Within DFT (r2SCAN), a (010)-oriented Fr₂Tl₃I₅ surface in C2/m, no. 12 (7.6 Å film) is found to have an ionization potential of 4.93 eV.
a (010)-oriented Y₃Au₂Ge₄ surface in C2/m, no. 12 (8.7 Å film) was studied in DFT (PBEsol), where its DOS near EF (about ±0.2 eV) equals 0.436 states/eV per atom.
Within PET-OMat-S (machine-learned potential), Si₆Ge₅S in Cm, no. 8 (close pair) is found to have an E_int of the pair (< 0 for attraction) of -1.132 eV.
Within mBEEF, a neutral Pd-on-Al antisite in Mg5PdAl in P4/mmm (56-atom cell) is found to have a DOS near EF (about ±0.4 eV) of 0.349 states/eV per atom.
a (001)-oriented PdNi₂P surface in Cmcm, no. 63 (9.7 Å film) was studied in SCAN+rVV10, where its DOS near EF (about ±0.2 eV) equals 0.550 states/eV per atom.
Within r2SCAN+rVV10, Au substituting for W in WO3 in P-421m (1 in 8) is found to have a largest single-site spin moment (m_max) of 0.114 μ_B.
Within DFT (PBEsol), MgScAu₂Si₂ in P6̄m2, no. 187 is found to have an elastic modulus C33 of 143.9 GPa, an elastic modulus C44 of 54.43 GPa, a Poisson's ratio (Hill) of 0.283, a vL (polycrystal) of 4.760 km s⁻¹, a S-wave velocity of the polycrystalline material of 2.617 km s⁻¹ and a Debye temperature from elastic constants of 336.7 K.
Within PET-OMat-S (machine-learned potential), Zr₂Co₂Sn in Cmmm, no. 65 (remark: without LO-TO splitting) is found to have a highest Γ-point phonon frequency of 225 1/cm.
Bi substituting for Sn in SnGe2Si5 in P-42m (1 in 4) was studied in AM05 (remark: doubtful), where its net μ_spin per cell equals 0.406 μ_B and its largest single-site spin moment (m_max) equals 0.007 μ_B.
Ga₃NP₂ in I4̄m2, no. 119 was studied in PBEsol+D3(BJ), where its average volume per atom equals 16.4 A^3/atom.
ScAg5O9 in P1 (middle pair) was studied in BEEF-vdW (remark: doubtful: it includes the strain energy of another functional's geometry), where its E_int of the pair (< 0 for attraction) equals -0.057 eV.
Within RS-DDH, Ra2AuInO4 in P4/mmm is found to have a computed widest band gap in the vicinity of the Fermi level of 2.917 eV and a computed HOMO-LUMO gap of 2.917 eV.
a (100)-oriented HfFeNiSi₂ surface in I4̄m2, no. 119 (7.4 Å film) was studied in DFT (PBEsol), where its DOS near EF (about ±0.2 eV) equals 0.841 states/eV per atom, its DOS spin polarization near EF equals 11.38 % and its largest single-site spin moment (m_max) equals 0.942 μ_B.
Within MEAM (force field), a (101̄0)-oriented Pd₅Ni surface in R32, no. 155 (6.7 Å film) is found to have a surface energy γ of 1.67 J/m2.
Within DFT (r2SCAN), MoWB in P4/mbm is found to have a DOS near EF (about ±0.4 eV) of 0.548 states/eV per atom.
The (110) surface of La2PdGa in P4/mmm (12.9 Å film) was studied in DFT (PBEsol), where its computed energy band gap equals 0.00 eV.
a (101̄0)-oriented Mg₂RhSi surface in P6₃/mmc, no. 194 (3.6 Å film) was studied in HISS (remark: doubtful), where its DOS near EF (about ±0.2 eV) equals 0.260 states/eV per atom.
MnRh₂Ga in P4/mmm, no. 123 was studied in DFT (r2SCAN), where its a-axis lattice constant equals 4.248 Å and its length of lattice vector c equals 3.034 Å.
Within r2SCAN+SOC, Ti₂TaMo₆ in C2/m, no. 12 is found to have a DOS near EF (about ±0.2 eV) of 0.834 states/eV per atom.
Within PBEsol+D3(BJ), Cl substituting for Se (site 2 of 2) in Mg2Cd2Se3Te in C2 (1 in 12) (remark: doubtful: it includes the strain energy of another functional's geometry) is found to have a substitution energy of 0.55 eV.
a (100)-oriented Co₂Cu₅ surface in Immm, no. 71 (6.1 Å film) was studied in DFT (PBEsol) (remark: doubtful), where its DOS near EF (about ±0.2 eV) equals 0.968 states/eV per atom and its DOS spin polarization near EF equals -72.09 %.
Within DFT (PBEsol), ZrSc₇Si in Fmm2, no. 42 is found to have a computed energy band gap of 0.00 eV.
Within hybrid DFT (HSE06), a (100)-oriented Sr₂Ca₂Mg surface in I4/mmm, no. 139 (6.2 Å film) is found to have a computed energy band gap of 0.00 eV.
Within r2SCAN+SOC, a neutral copper antisite on the zinc site (Cu_{Zn}) (site 3 of 4) in Ru₂CuZn₉ in P4/mmm, no. 123 (48-atom cell) is found to have a DOS near EF (about ±0.4 eV) of 0.386 states/eV per atom.